First-principles data

Q: What does r2SCAN meta-GGA give for orthorhombic Mg₃Ga₆Al (Immm, No. 71)?
A: The reflection dip wavelength λ_dip is 570 nm and the reflectance at the local minimum of the reflection spectrum is 76 %.